First-principles data

Calculations on Re at the Si position in sinoite (disilicon dinitride oxide) with r²SCAN yield a nearest-neighbour Re–O distance, charge state +1 of 1.84 Å, an off-centre displacement of the Re atom at charge +1 of 0.18 Å, a nearest-neighbour Re–O distance, charge state 0 of 1.85 Å, an off-centre displacement of the Re atom at charge 0 of 0.28 Å, a nearest-neighbour Re–O distance, charge state -2 of 1.73 Å and an off-centre displacement of the Re atom at charge -2 of 0.76 Å.

Calculations on Re at the Al position in alpha-alumina (space group R-3c) with HSE06 yield a nearest-neighbour Re–O distance, charge state +4 of 1.79 Å, an off-centre displacement of the Re atom at charge +4 of 0.08 Å, a nearest-neighbour Re–O distance, charge state +3 of 1.80 Å, an off-centre displacement of the Re atom at charge +3 of 0.06 Å, a nearest-neighbour Re–O distance, charge state +2 of 1.89 Å and an off-centre displacement of the Re atom at charge +2 of 0.04 Å.

Calculations on Re on Sn's site in rutile SnO2 (space group P42/mnm) with DD-RSH-CAM yield a nearest-neighbour Re–O distance, charge state 0 of 2.03 Å and an off-centre displacement of the Re atom at charge 0 of 0.00 Å.